3C-SiC (space group F-43m), Fe on Si's site, 3C polytype, charge +1, spin 1/2, about D2d symmetry, nucleus: Si with 4 C at 1.88 to 1.89 Å, 5.34 Å from the atom with the most spin, mean of 4 alike | HSE06 (remark: the ground state is unsure; may be spin-contaminated; the isotropic part lacks core polarization) | smallest-magnitude principal value of the ²⁹Si hyperfine tensor -1.48 MHz | ²⁹Si hyperfine parameter A_2 (principal values ordered by magnitude) -1.50 MHz | ²⁹Si principal hyperfine coupling constant of largest magnitude -1.80 MHz